Computed values

| Crystal | Space group | Case | Theory | QTAIM charge of the F atom with the defect in the +1 charge state [e] | QTAIM charge of the F atom with the defect in the -1 charge state [e] |
|---|---|---|---|---|---|
| MgZn7Se8 | F-43m | interstitial F, an ordered alloy | r2SCAN meta-GGA | -0.84 | -0.89 |